DFT results

1. OsI2F2 (space group Cmmm): r2SCAN+rVV10 net spin moment 0.00 μ_B/atom
2. CrRhPt<sub>2</sub> (space group No. 139): r2SCAN meta-GGA net spin moment 0.00 μ_B/atom